{"formula": "wurtzite beryllia", "sg": "P6_3mc, No. 186", "case": "Co_Be", "xc": "DFT (r2SCAN)", "remark": "this charge state isn't settled", "QTAIM charge of the Co atom with the defect in the +2 charge state [e]": 1.69}
{"formula": "Co(0001) with a single adatom", "case": "added Co atom (originally bonded to 3 Co) carrying 2 CO, surface unit cell of 1.31 nm²", "xc": "r2SCAN+rVV10", "Bader charge on Co [e]": 0.73, "net Bader charge of all ligands [e]": -1.63, "outward movement of the Co atom [Å]": 0.21, "shortest Co–surface bond length [Å]": 2.32, "number of surface atoms still bonded to the Co atom": 4}
{"formula": "sphalerite zinc(II) selenide", "case": "Co_Zn", "xc": "DFT (r2SCAN)", "QTAIM charge of the Co atom with the defect in the 0 charge state [e]": 0.84, "QTAIM charge of the Co atom with the defect in the -1 charge state [e]": 0.54}